DFT results

## clean (111) surface of copper, C atom (bonded to 2 H, O and C; one of 3 alike) of intact adsorbed (3-aminopropyl)triethoxysilane, surface coverage 0.67 nm⁻²
RPBE ΔSCF on r2SCAN+rVV10 geometries results
remark: its lab check passed, but had no case like this
C 1s core-level binding energy (CLBE, Fermi-level reference, aligned to one measured peak): 286.18 eV

## fluorinated monoclinic HfO2(-111), with 18.3 F per nm², C atom (bonded to 2 H, C and Al; one of 2 alike) of intact adsorbed AlEt3, coverage 0.76 per nm²
PBEsol ΔSCF on r2SCAN+rVV10 geometries results
remark: its lab check passed, but had no case like this; the surface is metastable, as it has a lower form; partly dissociated, with a bond stretched by over 18%; a bond of the surface opens
EB(C 1s) (adsorbate-free surface E_vac = 0, calibrated to one experimental line): 289.58 eV

## amorphous Al2O3 with 7.2 OH per nm², C atom (in C16H41HfN4; bonded to 3 H and C; one of 8 alike) of reacted Hf(NEt2)4 (turned into C16H41HfN4 (with H from the slab, on O)), coverage 0.45 per nm²
r2SCAN ΔSCF on r2SCAN+rVV10 geometries results
remark: its lab check passed, but had no case like this; one small patch, and a learned potential made the glass; the surface is metastable, as it has a lower form; other products may be lower
EB(C 1s) (adsorbate-free surface E_vac = 0, calibrated to one experimental line): 289.85 eV

## (0001) face of wurtzite-structure ZnO after hydroxylation, carrying 5.6 OH bridges per nm², C atom (in C2H6InO; bonded to 2 H, C and In) of the adsorbed product of the step O-InEt2* + H2O → O-InEt(OH)* + C2H6 (earlier: InEt3 binds at O-H and loses Et as C2H6), surface coverage 0.92 nm⁻²
r2SCAN ΔSCF on r2SCAN+rVV10 geometries results
remark: its lab check passed, but had no case like this; the slab has an unscreened polarization field; the slab's own field lowers the top's lines by roughly 0.2 eV against the substrate's; the product may have lower forms
EB(C 1s) (adsorbate-free surface E_vac = 0, calibrated to one experimental line): 287.73 eV